| Compound | Symmetry | Case | Method | Remark | Result |
|---|---|---|---|---|---|
| BaMo2O4 | I41/amd, no. 141 | on the lattice of CaMo2O4 | DFT (PBEsol) | - | max. atomic spin moment ms 0.840 μ_B |
| 2H-AuAlO2 | P63/mmc | - | DFT-LDA | - | formation enthalpy -2.16 eV per atom |
| AgCu | P63/mmc | - | DFT-LDA | - | formation enthalpy 0.38 eV per atom |
| AlB3PNAs2 | Cm | - | HSE06 hybrid DFT | doubtful: the cell and its end members may not have kept one structure | formation energy referenced to the Cmm2 phases of AlB3P2As2 and AlB3N2As2 66.32 meV per atom |
| ordered Ba0.5Sr0.5Ge2Sb2 | P2/m, no. 10 | - | r2SCAN+rVV10 | - | mass density 5.748 g/cm^3; mean NN distance 2.901 Å; lattice parameter along the a axis 7.407 Å; lattice parameter b 4.285 Å; lattice parameter c 9.448 Å; β (conventional cell) 105.1 deg |
| PS2ScSe2 | C2, no. 5 | - | DFT (PBEsol) | doubtful | mean clamped-ion dielectric constant 7.971; static refractive index n(0) averaged over directions 2.823 |
| Cl6CsLiTe | P312, no. 149 | - | r2SCAN+D4 | - | theoretical lowest direct band-gap energy E_dir 3.412 eV |
| GeRh2Zn | P4/mmm, no. 123 | - | DFT (PBEsol) | - | elastic stiffness coefficient c13 167.1 GPa; elastic stiffness coefficient c33 261.2 GPa; elastic stiffness coefficient c44 58.64 GPa; orientationally averaged unscreened plasma frequency 4.845 eV; basal-plane Drude plasma energy ħω_p 5.103 eV; Drude ħω_p (c-axis component) 4.284 eV |
| Al2CuMo3 | Amm2, no. 38 | - | mBEEF | - | mean density of states in a window of roughly ±0.2 eV centred on EF 0.750 states/eV per atom |
| Ag2InMnO4 | C2/m, no. 12 | - | N12 | - | net magnetic moment μ 0.00 μB/atom |
| As6In7P | R3m, no. 160 | - | HSE06 hybrid DFT | - | formation enthalpy -0.36 eV per atom |
| NbPRu | F-43m, no. 216 | - | r2SCAN meta-GGA | - | formation enthalpy -0.69 eV per atom |